{"formula": "Ca3PtZn3", "sg": "P-1", "case": "Cu substitutional on Pt, 1 of 4 replaced", "xc": "PET-OMat-S (machine-learned potential)", "energy of substitution [eV]": 1.76}
{"formula": "C6Ti5Zr", "sg": "C2/m", "case": "B substitutional on C (site 1 of 2), 1 of 18 replaced", "xc": "WC", "remark": "doubtful: it includes the strain energy of another functional's geometry", "energy of substitution [eV]": 1.05}
{"formula": "GaPt2Ti3", "sg": "P4/mmm", "case": "Hg substitutional on Ga, 1 of 4 replaced", "xc": "vdW-DF2", "remark": "doubtful: it includes the strain energy of another functional's geometry", "energy of substitution [eV]": 1.51}
{"formula": "Mg2Pb3S5", "sg": "C2/m", "case": "Na substitutional on Mg, 1 of 6 replaced", "xc": "r²SCAN", "remark": "doubtful", "energy of substitution [eV]": 1.08}
{"formula": "InPd2RhSc4", "sg": "R-3m", "case": "Au substitutional on Pd, 1 of 8 replaced", "xc": "r²SCAN", "energy of substitution [eV]": 0.11}
{"formula": "AlCuSSe", "sg": "Cc", "case": "As substitutional on S, 1 of 10 replaced", "xc": "optB86b-vdW", "remark": "doubtful: it includes the strain energy of another functional's geometry", "energy of substitution [eV]": 2.24}
{"formula": "Fe13Ge3", "sg": "Pm-3m", "case": "Mo substitutional on Fe (site 1 of 4), 1 of 26 replaced", "xc": "r²SCAN", "remark": "doubtful: it includes the strain energy of another functional's geometry", "energy of substitution [eV]": 1.20}
{"formula": "Al3Nb2Pd", "sg": "P63/mmc", "case": "Hf substitutional on Nb, 1 of 12 replaced", "xc": "MS0", "remark": "doubtful: it includes the strain energy of another functional's geometry", "energy of substitution [eV]": -0.08}
{"formula": "Al3Cu2PdZr3", "sg": "P-62m", "case": "Zn substitutional on Cu, 1 of 12 replaced", "xc": "PET-OMAD-S (machine-learned potential)", "energy of substitution [eV]": -0.17}
{"formula": "Al4Mo", "sg": "Cm", "case": "Fe substitutional on Al (site 2 of 7), 1 of 24 replaced", "xc": "HSE", "remark": "doubtful: it includes the strain energy of another functional's geometry", "energy of substitution [eV]": 1.28}
{"formula": "Al2O6W", "sg": "P42/mnm", "case": "Mo substitutional on W, 1 of 4 replaced", "xc": "r²SCAN", "remark": "doubtful", "energy of substitution [eV]": 1.24}
{"formula": "Ca5Sb3", "sg": "P63/mcm", "case": "Bi substitutional on Sb, 1 of 12 replaced", "xc": "HSE", "energy of substitution [eV]": 0.39}
{"formula": "In2Sc9Zr", "sg": "P4/mmm", "case": "Hf substitutional on Sc (site 1 of 4), 1 of 18 replaced", "xc": "GGA-PBEsol", "energy of substitution [eV]": 0.02}
{"formula": "AsNiZn", "sg": "F-43m", "case": "Pd substitutional on Ni, 1 of 8 replaced", "xc": "MACE-MPA-0 (machine-learned potential)", "energy of substitution [eV]": -0.21}
{"formula": "In3NP2", "sg": "I-4m2", "case": "Ga substitutional on In (next to 2 N and 2 P), 1 of 15 replaced", "xc": "SevenNet-0 (machine-learned potential)", "energy of substitution [eV]": -0.47}
{"formula": "Al3Au7", "sg": "P63mc", "case": "Hg substitutional on Al, 1 of 12 replaced", "xc": "HSE", "energy of substitution [eV]": 1.04}
{"formula": "Al5As3InSb3", "sg": "P3m1", "case": "Si substitutional on In, 1 of 4 replaced", "xc": "HSE", "remark": "doubtful: it includes the strain energy of another functional's geometry", "energy of substitution [eV]": 1.65}
{"formula": "Cu3Au-type Ni3Sn", "case": "Zn substitutional on Sn, 1 of 8 replaced", "xc": "SCAN+rVV10", "energy of substitution [eV]": 0.59}
{"formula": "C8Si5Ti3", "sg": "Cm", "case": "P substitutional on Si (site 5 of 5), 1 of 10 replaced", "xc": "MACE-MPA-0+D3(BJ) (machine-learned potential)", "energy of substitution [eV]": 0.04}
{"formula": "Mo7Nb9", "sg": "Pm-3m", "case": "Sn substitutional on Nb (next to 7 Mo and 1 Nb), 1 of 18 replaced", "xc": "HSE", "energy of substitution [eV]": 0.75}
{"formula": "double perovskite Ba2O6SbSc", "case": "P substitutional on O, 1 of 24 replaced", "xc": "BEEF-vdW", "remark": "doubtful: it includes the strain energy of another functional's geometry", "energy of substitution [eV]": 7.37}
{"formula": "BaFeMnP2", "sg": "I-4m2", "case": "As substitutional on P, 1 of 10 replaced", "xc": "r²SCAN", "remark": "doubtful", "energy of substitution [eV]": 0.22}
{"formula": "Zr5Rh2Pt", "sg": "Fmmm", "case": "Ag substituting for Rh, 1 in 8", "xc": "r2SCAN+rVV10", "remark": "doubtful: it includes the strain energy of another functional's geometry", "energy of substitution [eV]": 1.88}
{"formula": "C2CaCoFe", "sg": "I-4m2", "case": "Cd substitutional on Ca, 1 of 5 replaced", "xc": "r2SCAN+SOC", "energy of substitution [eV]": 3.05}